Simulation summary

At the GFN1-xTB (tight binding) level, As3 Ga5 In1 P3 (P31m, No. 157) shows a longitudinal acoustic velocity (polycrystalline average) of 4.863 km/s, a S-wave velocity of the polycrystalline material of 2.664 km/s and a Debye temperature (elastic) of 309.2 K. According to MACE-MPA-0 (machine-learned potential), Sc2Ge2Se5 (P-3m1) (remark: doubtful: it includes the strain energy of another functional's geometry) has an E_f of -0.98 eV per atom. At the DFT (PBEsol) level, substitutional K on the Rb site in RbMo3Te3 (P63/m, #176) (1 in 4) shows a ΔE_sub of 0.08 eV. At the rev-vdW-DF2 level, an isolated sheet of 2H-WTe2 (3 monolayers) shows a conduction band minimum below the vacuum level of 3.92 eV. According to DFT (r2SCAN), a neutral Se vacancy in MgPbSeTe (R3m) (28-atom cell, from the pure elements) has a formation energy E_f of 2.88 eV. At the DFT (PBEsol) level, a (0 0 1)-oriented surface of O4 Ti1 Zr1 (P2/c, No. 13) (10.2-Å-thick slab) shows a conduction band minimum below the vacuum level of 3.86 eV. At the DFT (PBEsol) level, the (311) surface of Sr (Im-3m) (8.0 Å film) shows an average nearest-neighbor distance of 3.961 angstrom, a distance between the top and bottom atomic planes of the slab of 7.081 angstrom and a shortest interatomic contact of 3.840 angstrom. At the DFT (PBEsol) level, a (0 0 1)-oriented surface of N1 Se1 Ta1 (P21/c, No. 14) (11.2-Å-thick slab) shows an E_vac − E_VBM of 5.61 eV. According to DFT (PBEsol), a (0 1 0)-oriented surface of Ge2 Hf1 Ti1 (Amm2, No. 38) (5.7-Å-thick slab) has an average nearest-neighbor distance of 2.663 angstrom, a distance between the top and bottom atomic planes of the slab of 4.115 angstrom and a shortest interatomic contact of 2.596 angstrom. At the DFT (PBE) level, the (001) surface of ZrGeSi (C2/c) (11.3 Å film) shows an average DOS within approximately ±0.2 eV of the Fermi level of 0.480 states/eV per atom. According to DFT (LDA), Al2ZrO5 (Cmcm) has a volume per atom of 10.8 Å3/atom. According to DFT (PBEsol), a N dopant on an O site (NO) (site 1 of 2) in Mg2 O3 Zn1 (Immm, No. 71) (substituted fraction x = 1/15) has a ΔE_sub of 5.29 eV.